Computed values

According to r2SCAN+rVV10, monoclinic (P21/c) HfO2 with Ba on 6.25% of the cation sites and Nb on 12.5% of the cation sites (stress-free, one quasi-random Hf26Nb4Ba2O64 cell) has an average Bader charge of Nb of 2.86 e, an average Bader charge of Hf of 2.72 e, an average Bader charge of Ba of 1.54 e and an average Bader charge of O of -1.33 e.

According to r2SCAN+rVV10, the non-polar Pbcn phase of HfO₂ with 6.25% of the cations replaced by Sr and 12.5% by Nb (stress-free, one quasi-random Hf26Nb4Sr2O64 cell) has an average Bader charge of Nb of 2.89 e, an average Bader charge of Hf of 2.73 e, an average Bader charge of Sr of 1.61 e and an average Bader charge of O of -1.34 e.